Computed values

According to r2SCAN+rVV10, a surface Cu atom (bonded to 8 Cu, and to N of the adsorbate; 0.1 Å above the adsorbate-free surface's top heavy atom; one of 2 alike) beside the adsorbed product of the step NH3 → NH2* + H* (NH3 dissociates at a bond to H) on bare Cu(100) (coverage 0.99 per nm²) (remark: the product may have lower forms) has a Cu-Cu bond length (min) of 2.49 angstrom, a longest Cu–Cu bond of 2.62 angstrom and a substrate–adsorbate bond distance d(Cu–N) of 1.95 angstrom.